Calculated properties

## 2H-WTe2 in P63/mmc
r2SCAN results
average high-frequency dielectric constant ε∞: 14.40
average total dielectric constant (electronic + ionic): 15.1
average polar phonon energy: 26 meV
average phonon energy: 18 meV

## CdZnO2 in Pna21
r2SCAN results
average high-frequency dielectric constant ε∞: 5.83

## Rb2HgS2 in Pbcm
r2SCAN results
average high-frequency dielectric constant ε∞: 3.50
average total dielectric constant (electronic + ionic): 7.3
average polar phonon energy: 17 meV
average phonon energy: 15 meV

## Cu3 O4 V1 in No. 121
r2SCAN results
average high-frequency dielectric constant ε∞: 10.04